The Mg(C)–V(C) center in cubic diamond (carbon) (charge +1, spin 3/2, about C2h symmetry, nucleus: C with 4 C at 1.54 to 1.56 Å, 4.46 Å from the atom with the most spin, mean of 8 alike) was studied in r²SCAN on HSE06 geometries (remark: a state with opposed spins is lower; the ground state is unsure; in a test radical the isotropic part was over 25% off the all-electron value), where its isotropic ¹³C hyperfine coupling constant equals 6.03 MHz and its anisotropic ¹³C HFC A_aniso (A∥ = A_iso + 2A_aniso) equals 0.98 MHz.